Simulation summary

cubic Cu [Fm-3m, cubic], Zn_Cu at the (111) intrinsic stacking fault | r2SCAN meta-GGA | net atomic charge of Zn from Bader analysis, site nearest the fault plane 0.24 e | shortest interatomic distance from Zn at the site adjacent to the fault plane (closest site) 2.541 Å | net atomic charge of Zn from Bader analysis, far from the fault 0.24 e | shortest interatomic distance to Zn at a site far from the fault 2.543 Å | relaxation volume at a bulk-like site far from the fault plane 1.8 Å³
rutile TiO2 [P42/mnm], C on O's site, in the growth that favours it most, with chemical potentials relative to the elements of 0 eV for C and -3.71 eV for O | r²SCAN with HSE06 band edges (remark: not checked against measurements) | formation energy at the VBM for charge state +4 -6.89 eV | formation energy at the VBM for charge state 0 3.90 eV | formation energy at the VBM for charge state -1 6.07 eV | formation energy at the VBM for charge state -2 8.24 eV
hcp Ru(0001) / 3 atomic planes of Ta-terminated rock-salt TaN(111) / CsCl-type RuAl(110) junction, layers named in order from the bottom, domain matching 21:16:11 in surface cells, strain within 2.7%, close-packed rows offset in azimuth by 11° then 11° relative to the preceding layer | r²SCAN + Landauer transport (remark: this method missed its lab check on sharp joins of pure metals; an idealized interface; it has moments that may be an artifact) | resistance-area product 1.89 fΩ m² | mean probability of electron backscattering into the lower Ru for incidence from that side 76.6 % | ⟨R⟩ from the top RuAl side 71.2 % | conductance per area from the Landauer formula 0.3911 ×10¹⁵ S/m²
cleavage of oxygen from surface-bound CH<sub>3</sub>O, with CH<sub>3</sub> and O both staying adsorbed, on TaSi<sub>2</sub>(10-12) terminated by silicon | optB88-vdW//rev-vdW-DF2 (remark: not checked against measurements; the surface itself rearranges) | reaction energy relative to isolated adsorbed species, without coadsorbate interactions -1.32 eV
alpha-quartz SiO<sub>2</sub>, F<sub>O</sub>-F<sub>O</sub>, charge +1, spin 1/2, about C1 symmetry, nucleus: F with 1 Si at 1.59 Å, part of the defect, 2.68 Å from the atom with the most spin | DD-PBE0 on HSE06 geometries (remark: this charge is never the stable one) | isotropic ¹⁹F hyperfine coupling constant 526 MHz | ¹⁹F dipolar hyperfine coupling T (A∥ = A<sub>iso</sub> + 2T) 170 MHz | integrated spin magnetization in the atom's Voronoi volume 0.107 electrons
amorphous InGaZnO4 (cooled at 270 K/ps), O atom (of a hydroxyl; neighbours In at 2.16 Å (which has 6 O), In at 2.25 Å (6 O), Zn at 2.26 Å (5 O), Zn at 2.45 Å (5 O); H at 0.969 Å; 0.97 Å from the defect) at interstitial H (charge +1; as a hydroxyl; nearest metals In at 2.5 Å, Zn at 2.5 Å, Zn at 2.7 Å, Zn at 2.7 Å and In at 2.7 Å) | r²SCAN ΔSCF (remark: a learned potential made the glass; without the cell's charged background, about 0.2 eV higher per unit of positive charge) | O 1s core-level binding energy shift relative to the O average in the defect-free film 1.45 eV
hydroxylated monoclinic HfO2(-111), with 2.3 terminal OH and 2.3 bridging OH per nm², C atom (bonded to 3 H and C; one of 2 alike) of intact adsorbed acetone, coverage 0.76 per nm² | PBEsol ΔSCF on r²SCAN+rVV10 geometries (remark: not checked against measurements; a bond of the surface opens) | core-level C 1s binding-energy shift (relative to C bonded to 3 H and C in gaseous acetone) -1.21 eV
Si–O bond cleavage in SiF<sub>3</sub>-OSi(OH)<sub>3</sub> (a cluster model of SiO<sub>2</sub>) by HF together with H<sub>3</sub>O⁺ in aqueous solution, 3 extra explicit H2O, [preassociated etchant] = 1 M, associative mechanism | DLPNO-CCSD(T)/CBS//B3LYP-D4 plus ωB97M-V/SMD solvation (remark: this method missed its lab check) | ΔG‡ at 25 °C (maximum rise in G from the reactants or any prior minimum) 50.3 kJ mol⁻¹ | common logarithm of the transition-state theory (TST) rate per bond per second with 1 molar pre-associated etchant at 25 °C 4.0